[r2SCAN meta-GGA] Co2RhTa2 [P4/mbm, no. 127]: electrons per atom (filled shells, Ta 5d) = 4.0, band centre from the Fermi level (filled shells, Ta 5d) = -2.88 eV, electrons per atom (filled shells, Co 3d) = 7.9, band centre from the Fermi level (filled shells, Co 3d) = -2.17 eV, electrons per atom (filled shells, Rh 4d) = 8.2, band centre from the Fermi level (filled shells, Rh 4d) = -2.56 eV
[r2SCAN meta-GGA] Tl2Ru2O7 [Fd-3m]: elastic constant (C11) = 278 GPa, elastic constant (C12) = 122 GPa, elastic constant (C44) = 84.0 GPa
[r2SCAN meta-GGA] BaCo2Ga5 [Immm, no. 71]: shear modulus = 42.0 GPa, Young's modulus = 102 GPa, Poisson ratio = 0.22, density = 6.73 g/cm³, hydrostatic bulk modulus = 56.8 GPa, universal anisotropy index = 0.65
[r2SCAN meta-GGA] HfInTi6 [Amm2, no. 38]: field gradient Vzz (Hf) = -17.3 ×10²¹ V/m², field gradient's asymmetry (Hf) = 0.45, quadrupole coupling size (Hf) = 1408 MHz, highest NQR line (Hf) = 295 MHz, field gradient Vzz (In) = 0.71 ×10²¹ V/m², field gradient's asymmetry (In) = 0.26
[r2SCAN meta-GGA] BBaRh4 [P6/mmm, no. 191]: plasma frequency = 3.20 eV, rms Fermi velocity = 2.72 ×10⁵ m/s, resistivity times mean free path = 14.6 ×10⁻¹⁶ Ω m², lowest plasma frequency = 3.08 eV, highest plasma frequency = 3.42 eV, resistivity times mean free path along best axis = 12.5 ×10⁻¹⁶ Ω m²
[r2SCAN meta-GGA] Ru4SiV3 [R-3m, no. 166] (remark: metallic, and in good metals electrons carry most of the heat): bulk over shear modulus = 2.17, longitudinal sound speed = 6.80 km/s, transverse sound speed = 3.63 km/s, mean sound speed = 4.06 km/s, Debye temperature = 513 K, minimum lattice thermal conductivity = 1.4 W/(m K)
[r2SCAN+rVV10] H4Mg3O9Si2 [P6_3cm, no. 185]: field gradient Vzz (Mg) = 0.65 ×10²¹ V/m², field gradient's asymmetry (Mg) = 0.56, quadrupole coupling size (Mg) = 3.12 MHz, highest NQR line (Mg) = 0.887 MHz, field gradient Vzz (Si) = -2.05 ×10²¹ V/m², field gradient's asymmetry (Si) = 0.00
[r2SCAN meta-GGA] F4FeSn [P-1, no. 2], Mössbauer hyperfine parameters of 119Sn: isomer shift against CaSnO3 or SnO2 (Sn) = 3.86 mm/s, quadrupole splitting (Sn) = 1.59 mm/s, field gradient Vzz (Sn) = -18.9 ×10²¹ V/m², field gradient's asymmetry (Sn) = 0.30
[r2SCAN meta-GGA] F5Li2Pd [Cmcm, no. 63]: hole mass (along a) = 0.33 m_e, hole mass (along c) = 12 m_e
[r2SCAN+U] LiO6Pu2Rb3 [C2/m, no. 12]: energy above hull = 40 meV/atom, density = 6.73 g/cm³
[r2SCAN meta-GGA] IrMnTiZn [F-43m, no. 216]: plasma frequency = 3.88 eV, rms Fermi velocity = 3.74 ×10⁵ m/s, resistivity times mean free path = 13.8 ×10⁻¹⁶ Ω m², spin polarisation of current = 66 %
[r2SCAN+rVV10] Bi2CdLi2Mg [P-4m2, no. 115]: distance to the next valence band = 0.00 eV
[r2SCAN meta-GGA] GdNa2O6Os [C2/m, no. 12]: states at Fermi level with spin-orbit coupling = 0.28 per eV per atom
[r2SCAN meta-GGA] Cu2ZnSnSe2S2 [Fmm2]: electron mass (along a) = 0.080 m_e, electron mass (along b) = 0.088 m_e, electron mass (along c) = 0.10 m_e
[r2SCAN meta-GGA] FeTe6Ti3 [R-3, no. 148]: net magnetic moment = 0.2 μB per atom
[r2SCAN+rVV10] Ba2Sb2Sn [Cmc2_1, no. 36]: elastic constant (C44) = 13.7 GPa, elastic constant (C55) = 17.4 GPa, elastic constant (C66) = 16.6 GPa